Computed values

amorphous In-Ga-Zn-O (In:Ga:Zn = 2:1:1), In atom (neighbours O at 2.12, 2.15, 2.16, 2.17, 2.32 and 2.43 Å; nearest metal Ga at 3.02 Å; 4.3 Å from the defect) at an O vacancy holding one H (charge 0; as H on metal; the missing O was bonded to 3 In and 1 Zn; nearest metals In at 2.0 Å, In at 2.1 Å, In at 2.4 Å, Zn at 2.5 Å and Zn at 3.5 Å)
functional: r2SCAN meta-GGA
remark: a learned potential made the glass; it may ionize in a larger cell; this form is never the stable one in HSE06
integrated s spin density within the atom's PAW sphere: 0.005 electrons
p-projected spin density integrated over the atomic PAW sphere: 0.000 electrons
d component of the site-projected spin magnetisation (PAW sphere): 0.000 electrons

amorphous In-Ga-Zn-O (In:Ga:Zn = 2:1:3), O atom (neighbours Zn at 2.00 Å (which has 4 O), In at 2.07 Å (4 O), In at 2.28 Å (6 O), In at 2.37 Å (5 O); 3.18 Å from the defect) at an O vacancy with one H 2.9 Å away (charge 0; as H on metal; the missing O was bonded to 3 In; the metals nearest to the vacant site are In at 2.1 Å, In at 2.5 Å, In at 2.6 Å, Ga at 2.7 Å and Ga at 3.1 Å)
functional: LAK on r²SCAN geometries
remark: a learned potential made the glass; the structure isn't a minimum in HSE06; it may ionize in a larger cell; this form is never the stable one in HSE06
integrated s spin density within the atom's PAW sphere: 0.008 electrons
p-projected spin density integrated over the atomic PAW sphere: 0.051 electrons

amorphous In-Ga-Zn-O (In:Ga:Zn = 4:2:3), In atom (neighbours O at 2.00, 2.11, 2.23 and 2.38 Å; H at 2.08 Å; nearest metal Zn at 2.88 Å; 2.03 Å from the defect) at an O vacancy holding one H (charge 0; as H on metal; the missing O was bonded to 3 In; nearest metals In at 2.0 Å, In at 2.0 Å, In at 2.3 Å, Zn at 2.8 Å and Zn at 3.0 Å)
functional: r2SCAN meta-GGA
remark: a learned potential made the glass; it may ionize in a larger cell; this form is never the stable one in HSE06
integrated s spin density within the atom's PAW sphere: 0.010 electrons
p-projected spin density integrated over the atomic PAW sphere: 0.022 electrons
d component of the site-projected spin magnetisation (PAW sphere): 0.014 electrons

low-density non-crystalline InGaZnO4 (mass density 5.24 g/cm³), O atom (neighbours Zn at 2.06 Å (which has 4 O), In at 2.16 Å (5 O), In at 2.21 Å (3 O), In at 2.22 Å (5 O); 3.08 Å from the defect) at an O vacancy holding one H (charge 0; as H on metal; the missing O was bonded to 2 In and 1 Ga; nearest metals Ga at 1.9 Å, In at 2.3 Å, In at 2.4 Å, In at 2.9 Å and Ga at 3.2 Å)
functional: r2SCAN meta-GGA
remark: a learned potential made the glass; this form is never the stable one in HSE06
integrated s spin density within the atom's PAW sphere: 0.014 electrons
p-projected spin density integrated over the atomic PAW sphere: 0.072 electrons

amorphous In-Ga-Zn-O (In:Ga:Zn = 1:1:2), In atom (neighbours O at 2.07, 2.15, 2.18, 2.22, 2.23 and 2.33 Å; nearest metal Zn at 2.99 Å; 4.77 Å from the defect) at an O vacancy holding one H (charge 0; as H on metal; the missing O was bonded to 2 In and 2 Zn; nearest metals In at 2.0 Å, Zn at 2.1 Å, In at 2.2 Å, Zn at 2.2 Å and Zn at 3.5 Å)
functional: LAK on r²SCAN geometries
remark: a learned potential made the glass; this form is never the stable one in HSE06
integrated s spin density within the atom's PAW sphere: 0.002 electrons
p-projected spin density integrated over the atomic PAW sphere: 0.000 electrons
d component of the site-projected spin magnetisation (PAW sphere): 0.000 electrons